Computed values

formula, space group, system, method, remark, result, measured
CsAgPo, P4/nmm, "+3% biaxial strain in the (001) plane, other dimensions held", PBEsol, without LO-TO splitting, top optical phonon 84 cm-1, -
Sr2CaInO, "P4/mmm, #123", -, WC, -, volume 26 Å³/atom, -
Sc2GaN3, "P2_1/m, #11", -, PBEsol, -, calculated smallest direct gap 0.749 eV, -
CaNiMnGe2, "I-4m2, #119", -, PET-OMat-S (machine-learned potential), without LO-TO splitting, top optical phonon 268 cm-1, -
CdSnAsSb, R3m, -, rSCAN, -, energy of formation -0.1 eV/atom, -
TiClI3, P63mc, at 1.5 GPa, optB88-vdW, without LO-TO splitting, top optical phonon 454 cm-1, -
ScPtPdIn, F-43m, "-3.6% biaxial strain in the (111) plane, other dimensions held", PBEsol, -, "density of states within about 0.2 eV of the Fermi level 0.449 states/eV per atom; mean Fermi velocity 6.680 10⁵ m/s; energy relative to the unstrained cell 54.53 meV/atom; mean in-plane stress, positive in tension -15.60 GPa", -
In2GaBAs4, "Pmm2, #25", -, LDA, -, energy of formation 0.0 eV/atom, -
AcSCl, "F-43m, #216", (111) in-plane biaxial strain of -1%, PET-OMat-S (machine-learned potential), -, "energy relative to the unstrained cell 1.256 meV/atom; mean in-plane stress, positive in tension -0.688 GPa", -
1T-vanadium diselenide, "P-3m1, #164", -, rVV10, -, volume 21 Å³/atom, -
Ta2C, R-3m, -, LDA, -, density of states within about 0.2 eV of the Fermi level 0.606 states/eV per atom; mean Fermi velocity 3.954 10⁵ m/s, -
Co3Ni, "P-6m2, #187", -, PBEsol+DMFT, -, largest lasting moment of a d shell in the paramagnet 0.812 μB; largest instantaneous moment of a d shell 1.627 μB; mass enhancement of the quasiparticles 2.184, -
Al3PAs2, "P3m1, #156", (0001) in-plane biaxial strain of +2.4%, LDA, -, volume 22 Å³/atom, -
LiTaN2, "I-42d, #122", -, HSE06, -, calculated smallest direct gap 3.468 eV, -
CaO2, Immm, -, r2SCAN, -, calculated smallest direct gap 2.933 eV, -
Ti2Pt2GeSi, R3m, -, r2SCAN, -, lattice constant a 4.175 Å; lattice constant c 20.48 Å; density 9.452 g/cm³; mean distance to the nearest neighbour 2.536 Å, -
Li2CdSn, F-43m, -, PBEsol, -, calculated band gap 0.0 eV, -
Mg2Hg4Se5S, "Cm, #8", "+1.5% equibiaxial strain in (100), other strain components zero", r2SCAN, without LO-TO splitting, top optical phonon 320 cm-1, -
MgSc2GeO6, "R3, #146", -, PBEsol, -, elastic constant C33 234.4 GPa; elastic constant C44 84.18 GPa; Poisson's ratio (Hill average) 0.284; longitudinal speed of sound in a polycrystal 7.927 km/s; transverse speed of sound in a polycrystal 4.355 km/s; elastic Debye temperature 658.5 K, -
gadolinium fluorosulfide (GdSF), "P4/nmm, #129", -, PBEsol, -, lattice constant a 3.791 Å; lattice constant c 6.809 Å; density 7.070 g/cm³; mean distance to the nearest neighbour 2.575 Å, "a = 3.83, c = 6.85 Å (PbFCl type, X-ray powder diffraction), density = 6.85 g/cm³ (tetragonal PbFCl type, X-ray density)"
Cd2HgZnSe4, Cm, -0.8% biaxial strain in the (001) plane, PET-OMat-S (machine-learned potential), -, "energy relative to the unstrained cell 0.690 meV/atom; mean in-plane stress, positive in tension -0.489 GPa", -
GeSiO4, Cmmm, -0.8% biaxial strain in the (010) plane, r2SCAN, -, lattice constant a 5.999 Å; lattice constant b 6.126 Å; lattice constant c 2.753 Å; density 5.406 g/cm³; mean distance to the nearest neighbour 1.792 Å; shortest distance from Si to its first shell of neighbours 1.777 Å, -
AlB3PNAs2, "Cm, #8", -, HSE06, -, bulk modulus 149 GPa, -
Hf2CuH2, "I4/mmm, #139", -, PBEsol, -, density of states within about 0.2 eV of the Fermi level 0.634 states/eV per atom; shear modulus (Hill average) 48.96 GPa; Young's modulus (Hill average) 132.3 GPa; elastic constant C11 196.8 GPa; elastic constant C12 111.7 GPa; elastic constant C13 128.9 GPa, -
ZrNi3Si2, "P6/mmm, #191", -, PBEsol, -, bulk modulus 196 GPa, -
Ca3Ga3Ge2SbO14, "P321, #150", in the Sr3Ga3Ge2SbO14 lattice, MACE-MPA-0 (machine-learned potential), -, lowest optical phonon at the zone centre (negative if imaginary) -61.53 cm⁻¹, -
Zr2SSeTe2, "P3m1, #156", -, LDA, -, density of states within about 0.2 eV of the Fermi level 0.234 states/eV per atom, -
TiCuGaAl, "Pmmm, #47", -, PET-MAD-S 1.6 (machine-learned potential), -, bulk modulus 106 GPa, -
Ca2CdAs2, Cmc21, -, r2SCAN+D3(BJ), doubtful: it includes the strain energy of another functional's geometry, energy of formation -1.1 eV/atom, -
CaMg3Zn, "I4mm, #107", -, SevenNet-0 (machine-learned potential), without LO-TO splitting, top optical phonon 240 cm-1, -
Hf3Co3Ni3In2Ga, "Imm2, #44", -, PBEsol, -, volume 14 Å³/atom, -
RuCu2Ag, "F-43m, #216", -, RPA@PBEsol, doubtful: it includes the strain energy of another functional's geometry, energy of formation 0.5 eV/atom, -